1. ordered Si0.75Ge0.25O2 in C2, #5: DFT-PBEsol (remark: doubtful: it includes the strain energy of another functional's geometry) formation energy -2.45 eV per atom